Pb2SeS, sheet
functional: PBE
remark: doubtful: the cell and its end members may not have kept one structure
energy of mixing from PbSe and PbS as such sheets: 0.778 meV/atom